Compound, Symmetry, System, Theory, Result
(111)-oriented Ca3SnS4 surface, "P4/mmm, no. 123", "top layer CaS, then CaS and CaS and, on the other side, top layer SnS, then CaS", r2SCAN meta-GGA, mean surface energy 0.45 J/m²; mean tensile surface stress averaged over directions 0.6 N/m
(102)-oriented CuHg2BSe4 surface, "I-4, no. 82", "top layer half a layer of Se, then CuHg2BSe and, on the other side, top layer half a layer of Se, then 2 Se", r2SCAN meta-GGA, mean surface energy 0.34 J/m²; mean tensile surface stress averaged over directions 0.2 N/m
(011)-oriented CuRhSnS4 surface, "Imma, no. 74", "top layer Sn, then Cu and, on the other side, top layer Cu, then 4 S", r2SCAN meta-GGA, mean surface energy 0.57 J/m²; mean tensile surface stress averaged over directions 0.2 N/m
(111)-oriented LiNiH3 surface, "Pm-3m, no. 221", "top layer LiH3, then Ni and, on the other side, top layer Ni, then LiH3", r2SCAN meta-GGA, mean surface energy 1.30 J/m²; mean tensile surface stress averaged over directions 0.8 N/m
(100)-oriented C15 ScNi2 surface, -, "top layer Sc, then 2 Ni and, on the other side, top layer 2 Ni, then Sc", r2SCAN meta-GGA, mean surface energy 2.15 J/m²; mean tensile surface stress averaged over directions 2.0 N/m
(001)-oriented Sc5Ag4Zn surface, "P4/mmm, no. 123", "top layer Ag, then Sc, Ag, Sc, Ag, Sc and Zn and, on the other side, top layer Sc, then Ag, Sc and Zn", r2SCAN meta-GGA, mean surface energy 1.46 J/m²; mean tensile surface stress averaged over directions 1.3 N/m
(100)-oriented Ba4Ag3Ga surface, "Pmm2, no. 25", "top layer half a layer of Ba2Ag2, then Ba2AgGa", r2SCAN meta-GGA, mean surface energy 0.59 J/m²; mean tensile surface stress averaged over directions 0.5 N/m
(010)-oriented CaNiGa4 surface, "Cmcm, no. 63", "top layer Ga, then Ca and, on the other side, top layer 2 Ga, then Ga", r2SCAN meta-GGA, mean surface energy 1.04 J/m²; mean tensile surface stress averaged over directions -0.1 N/m
(011)-oriented Ca5MgIn6 surface, "Immm, no. 71", "top layer Ca, then In, Ca and In and, on the other side, top layer In, then Ca and In", r2SCAN meta-GGA, mean surface energy 0.82 J/m²; mean tensile surface stress averaged over directions 0.7 N/m
In4Sn3O12, P1, "(10-4) surface, ending in O over 4 O and, on the other side, ending in 3 O over O", r2SCAN meta-GGA, mean surface energy 1.11 J/m²; filled surface states above valence top 0.77 eV; mean tensile surface stress averaged over directions 4.1 N/m
(001)-oriented AgCuZnSiTe4 surface, "I-4, no. 82", "top layer Ag (out of AgCu), then 2 Te and, on the other side, top layer Cu (out of AgCu), then 2 Te", r2SCAN+rVV10, mean surface energy 0.46 J/m²; mean tensile surface stress averaged over directions 0.1 N/m
(110)-oriented BeSiAsP surface, "Cc, no. 9", "top layer half a layer of As, then Be", r2SCAN meta-GGA, mean surface energy 1.22 J/m²; empty surface states below conduction bottom 0.76 eV; mean tensile surface stress averaged over directions 3.0 N/m